DFT results

r2SCAN with HSE06 band edges run on SrAlF5 (P21/c), Y(Sr), site 4e at 0.26 0.72 0.54 finished: unpaired electrons (charge +1) = 0.00, unpaired electrons (charge 0) = 1, unpaired electrons (charge -1) = 0.00
r2SCAN run on (101)-oriented BaIrSn3 surface (I4mm), outermost layer a half layer of Ba, subsurface Sn and Ir and, on the other side, outermost layer a half layer of Ba, subsurface Sn and Sn finished: mean surface energy = 0.82 J/m², mean tensile surface stress averaged over directions = 1.1 N/m